| Compound | System | Theory | Remark | log10(rate/s⁻¹) per free site from the gas at 1 Torr, 100 °C | log10(rate/s⁻¹) per free site from the gas at 1 Torr, 200 °C | log10(rate/s⁻¹) per free site from the gas at 1 Torr, 300 °C | log10(rate/s⁻¹) per free site from the gas at 1 Torr, 400 °C | Common logarithm of the rate constant in s⁻¹ for the adsorbed reactant to cross the barrier at 100 °C | Common logarithm of the rate constant in s⁻¹ for the adsorbed reactant to cross the barrier at 200 °C |
|---|---|---|---|---|---|---|---|---|---|
| Si(100)-(2×1)-H with singly H-terminated dimer atoms | reaction Si-H* + AlMe3 → Si-AlMe2* + CH4 (ligand exchange on a hydrogen-ended surface), 1.18 nm² cell | transition-state theory on ωB97M-V//r²SCAN+rVV10 | not checked against measurements | -10.3 | -8.1 | -6.7 | -5.6 | -4.5 | -0.9 |